At the GFN1-xTB (tight binding) level, orthorhombic In6PAs5 [C222, orthorhombic] shows a VRH shear modulus G of 15.21 GPa, an isotropic Young's modulus in the Voigt–Reuss–Hill (VRH) scheme of 41.77 GPa, a VRH Poisson's ratio of 0.373, an empirical Vickers hardness estimate of 2.297 GPa, a longitudinal sound velocity v_l (polycrystalline) of 3.711 km/s and a transverse wave speed c_T in a polycrystalline solid of 1.671 km/s.